Computed values

Calculations on cubic TiMnBe4 [#216] with r²SCAN yield a computed bandgap energy of 0.00 eV.
With r²SCAN, we obtain for tetragonal YCuOSe [#129] a density ρ of 6.27 g/cm3, a decomposition energy (negative if stable) of 13 meV per atom and a cohesive energy of 5.53 eV per atom.
Calculations on SrLuCuS3 [Cmcm] with HSE yield a computed minimum direct energy gap of 2.48 eV.
Calculations on CrRu [Pm-3m] with r²SCAN yield a largest atom-resolved magnetic moment of 2.55 Bohr magnetons, a magnetisation μ0M of 0.00 T, a modulus of the electron spin polarization P(EF) of 0.0 % and a ferromagnetic stabilization energy relative to the lowest competing magnetic order of -20 meV per magnetic atom.
Calculations on Li3GaP2 [Cmce] (gap: HSE06, wavelength: 589, thickness: 500) with r2SCAN+rVV10 with independent particles and HSE06's gap, at long wavelengths yield a static refractive index in the independent-particle approximation of 2.71 and an independent-particle birefringence Δn in the long-wavelength limit of 0.090.
Calculations on NbNi3B4 [P63/m] with GGA-PBE yield an average volume per atom of 9.1 Å^3/atom.
With r²SCAN, we obtain for tetragonal Gd2LuAu2 [#127] a shear modulus μ of 26 GPa and a tensile modulus of 70 GPa.
Calculations on Tl3SI [P4/nmm] with HSE yield a computed minimum direct energy gap of 1.30 eV.
Calculations on rhombohedral Cs3AgSe2 [#167] with r²SCAN yield a heat of formation of -1.08 eV per atom.
Calculations on trigonal CaCd2Sb2 [#164] with HSE yield a heat of formation of -0.56 eV per atom.
Calculations on monoclinic MoAl4 [#5] with r²SCAN yield a heat of formation of -0.27 eV per atom.
Calculations on Li4Fe6O11 [P21] with r²SCAN yield an average volume per atom of 11.7 Å^3/atom.
Calculations on cubic Cs2ZnFe(CN)6 [#225] with r2SCAN+rVV10 yield a heat of formation of -0.24 eV per atom.
Calculations on orthorhombic LiCaAs [#62] with diffusion Monte Carlo on cohesion (with LDA's fixed nodes, against r2SCAN+rVV10) yield a DMC correction to the cohesive energy of -0.19 eV per atom.
Calculations on orthorhombic Lu4BiO4I [#65] with optB86b-vdW yield a magnetic moment per atom of 0.00 μB per atom.
Calculations on tetragonal MgZrPt2 [#123] with r²SCAN yield a magnetic moment per atom of 0.00 μB per atom.